1. HfPtSi (F-43m), biaxially strained by -1.2% in the (001) plane: PBEsol on HSE06 bands + spin-orbit coupling one-third of the trace of the electron mobility tensor at room temperature 56.84 cm²/Vs, electron mobility at room temperature averaged over directions in the strained plane 53.88 cm²/Vs, electron mobility μe normal to the strain plane at room temperature 62.77 cm²/Vs, Tr(μh)/3 at room temperature 163.7 cm²/Vs, average hole mobility in the strained plane at room temperature 172.9 cm²/Vs, μp normal to the strained plane at room temperature 145.2 cm²/Vs